Within r2SCAN+rVV10, Bi2CuS3 (P-1) is found to have an electron band mass of 0.65 m0.